Computed values

## cubic yttrium(III) oxide (space group Ia-3), F-on-O substitution paired with a Hf-on-Y substitution (F_O–Hf_Y), Q = -2, S = 1, Y site, CN 6, avg. d(Y–O) = 2.28 Å, ~C1
PBEsol on HSE06 geometries results
total spin population on the F atoms: 0.02 electrons
total spin population on the Hf atoms: 0.15 electrons
total spin population on the O atoms: 0.72 electrons
total spin population on the Y atoms: 1.11 electrons

## hexagonal La2O3 (space group P-3m1), F on O's site next to a vacancy of O, charge -3, spin 1, on the O site with 6 La at a mean 2.73 Å and the O site with 4 La at a mean 2.39 Å, about C1 symmetry
r2SCAN on HSE06 geometries results
remark: the ground state is unsure
total spin population on the F atoms: 0.07 electrons
total spin population on the La atoms: 1.33 electrons
total spin population on the O atoms: 0.60 electrons

## monoclinic hafnium dioxide (space group P21/c), F-on-O substitution paired with an Y-on-Hf substitution (F_O–Y_Hf), charge state +1, total spin 1/2, O site with CN = 3 (avg. O–Hf 2.08 Å), point group ≈ C1
DD-PBE0 on HSE06 geometries results
total spin population on the F atoms: 0.00 electrons
total spin population on the Hf atoms: -0.04 electrons
total spin population on the O atoms: 1.03 electrons
total spin population on the Y atoms: 0.00 electrons

## hafnon (hafnium orthosilicate), F-on-O substitution paired with a La-on-Hf substitution (F_O–La_Hf), q = -1, S = 1/2, approximate Cs symmetry
r2SCAN on HSE06 geometries results
remark: this charge is never the stable one
total spin population on the F atoms: 0.00 electrons
total spin population on the Hf atoms: 0.07 electrons
total spin population on the La atoms: 0.00 electrons
total spin population on the O atoms: 0.40 electrons
total spin population on the Si atoms: 0.53 electrons